Computed values

Cd$_2$Zn$_4$S$_2$TeSe$_3$ (#8), uniaxially strained by +2% along [001]; r2SCANh; computed electronic band gap: 1.71 eV
InCr$_4$NiSe$_8$ (#216); PBEsol+SOC (remark: doubtful); computed electronic band gap: 0.00 eV
Sr$_5$Bi$_2$OTe (#123); GGA-PBEsol; computed electronic band gap: 0.71 eV
MgGa$_2$Se$_2$S$_2$ (#5), lattice fixed to that of MgAl$_2$Se$_2$S$_2$; DFT-LDA; computed electronic band gap: 1.55 eV
FePt$_2$Mn (#47); rVV10 (remark: not the ground state); computed electronic band gap: 0.00 eV
CsAuSe2 (P4/mbm), at 2 GPa; WC; computed electronic band gap: 0.81 eV
Pb$_4$MnSe$_2$Te$_3$ (#107), (001) biaxial strain, ε = -2.4%; HSE (remark: not the ground state); computed electronic band gap: 0.68 eV
RbLaO2 (R-3m); M11; computed electronic band gap: 9.72 eV